{"compound": "triclinic Ba2V3PF24", "space_group": "P1", "method": "HSE06 hybrid DFT", "mean atomic volume [Å3/atom]": 16}
{"compound": "Cr2SiBi", "space_group": "P-1", "method": "r2SCAN+rVV10", "mean atomic volume [Å3/atom]": 18}
{"compound": "ScSiH", "space_group": "Cmcm", "method": "r2SCAN meta-GGA", "mean atomic volume [Å3/atom]": 12}
{"compound": "trigonal Co3C2", "space_group": "P-3m1", "method": "r2SCAN meta-GGA", "mean atomic volume [Å3/atom]": 12}
{"compound": "tetragonal Ru2BaSb2", "space_group": "I4/mmm", "method": "r2SCAN meta-GGA", "mean atomic volume [Å3/atom]": 25}
{"compound": "Y2Fe3Ru", "space_group": "R-3m", "method": "r2SCAN meta-GGA", "mean atomic volume [Å3/atom]": 17}
{"compound": "triclinic PtSeO5", "space_group": "P-1", "method": "r2SCAN+rVV10", "mean atomic volume [Å3/atom]": 13}
{"compound": "orthorhombic RuGa2OS2", "space_group": "Pbcm", "method": "r2SCAN+rVV10", "mean atomic volume [Å3/atom]": 15}
{"compound": "rhombohedral Al3Zn5Cu2Ni8Ta2", "space_group": "R3m", "method": "r2SCAN meta-GGA", "mean atomic volume [Å3/atom]": 12}
{"compound": "trigonal WMnSrO6", "space_group": "P312", "method": "r2SCAN+U", "mean atomic volume [Å3/atom]": 13}
{"compound": "monoclinic BiAlV3", "space_group": "Pm", "method": "r2SCAN+rVV10", "mean atomic volume [Å3/atom]": 18}
{"compound": "triclinic Au4S", "space_group": "P-1", "method": "r2SCAN+rVV10", "mean atomic volume [Å3/atom]": 19}